{"compound": "tetragonal Ti3WNi2(110) slab", "space_group": "P4/mmm, No. 123", "system": "8.7 Å thick film", "method": "DFT-PBEsol", "computed electronic band gap [eV]": 0.00}
{"compound": "monoclinic Sr2Pt2Al3(100) slab", "space_group": "C2/m, No. 12", "system": "14.6 Å thick film", "method": "SOGGA", "computed electronic band gap [eV]": 0.00}
{"compound": "monoclinic Ti3Sn2N5", "space_group": "C2/m, No. 12", "method": "hybrid DFT (HSE06)", "computed electronic band gap [eV]": 0.00}
{"compound": "tetragonal KNa4I5", "space_group": "I4/mmm, No. 139", "method": "DFT-PBEsol", "computed electronic band gap [eV]": 3.51}